Calculated properties

| Formula | Case | Method | Remark | Initial-state O 1s binding-energy shift (relative to its element's mean in the defect-free film) [eV] | Initial-state O 1s binding-energy shift (relative to the same atom without the defect) [eV] |
|---|---|---|---|---|---|
| InGaZnO4 in the amorphous state | O atom (bonded to 3 In and 1 Ga; 2.89 Å from the defect) at interstitial H (charge -1; as a hydroxyl; nearest metals Zn at 2.5 Å, Ga at 2.6 Å, Ga at 2.6 Å, Zn at 2.7 Å and In at 3.0 Å) | r2SCAN meta-GGA | not checked against measurements; a learned potential made the glass; it may ionize in a larger cell; metals trap two of the electrons, and in HSE06 such forms are almost never as stable as charge +1; includes a lasting rearrangement of the glass; without the cell's charged background, about 0.2 eV higher per unit of positive charge; with the core hole its sign may differ | -0.14 | 0.04 |